First-principles data

gas-phase dissociative ionization e⁻ + NbF<sub>5</sub>(thf) → NbF<sub>5</sub>⁺ + THF + 2 e⁻, thf: tetrahydrofuran by r2SCAN-D4//ωB97X-D3(BJ) (remark: not checked against measurements) => thermochemical threshold at 0 K 14.34 eV